First-principles data

Within r²SCAN shifted to the HSE06 gap, orthorhombic barium yttrium oxide (Cmcm, no. 63) is found to have a real part of the refractive index for E ∥ a at 589 nm of 1.99, a refractive index at 589 nm for light polarized along b of 1.98 and a n (E ∥ c, λ = 589 nm) of 1.94.
Within r²SCAN, SrCaYRuO6 (Pc) is found to have a n(Y 4d) per atom summed over filled states of 1.3, an occupied Y 4d band centre relative to the VBM of -2.94 eV, a n(Ru 4d) per atom summed over filled states of 5.5, an occupied Ru 4d band centre relative to the VBM of -4.05 eV, a n(O 2p) per atom summed over filled states of 5.0 and an occupied O 2p band centre relative to the VBM of -2.41 eV.
Ti5NiIr4 (P4/mmm) was studied in r²SCAN, where its ε_1 at 633 nm equals 13 and its imaginary part of the relative permittivity at 633 nm equals 22.
Within r²SCAN, Y2Sn (Pnma) is found to have an atomic volume of 28.3 Å3/atom.
orthorhombic ScIrPtGa (Pmmm, no. 47) was studied in r²SCAN, where its distance between the nearest platinum and gallium atoms equals 2.74 Å and its distance between the nearest scandium and iridium atoms equals 2.74 Å.
Within r²SCAN, weberite-type Na2ZnAlF7 is found to have a conduction-band effective mass of 0.56 mₑ.
Within r²SCAN, trigonal Ir3Si2 (P-3m1, no. 164) (remark: metallic, and in good metals electrons carry most of the heat) is found to have an electronic thermal conductivity from the Wiedemann–Franz law at 300 K of 190 W/m-K, a Pugh's ductility index (B/G) of 2.33, a longitudinal elastic wave velocity (v_l) of 5.28 km s⁻¹, a transverse sound velocity of 2.76 km s⁻¹, a Debye sound velocity v_D of 3.09 km s⁻¹, a Debye temperature of 380 K and a κ_ph,min of 1.0 W/m-K.
hexagonal Sc5Sn3P (P6_3/mcm, no. 193) was studied in r²SCAN, where its E_form equals -0.98 eV atom⁻¹.